Computed values

We ran HSE06 on Br_Cl (site 2 of 2) in rhombohedral LiAgPb₂Cl₆ (space group R3) (1 in 18) and found that its lattice parameter along the a axis is 7.137 Å, its c-axis lattice parameter is 18.74 Å, its average nearest-neighbor distance at the 4-coordinate dopant site is 2.948 Å and its relative change in volume per atom is 1.095 %.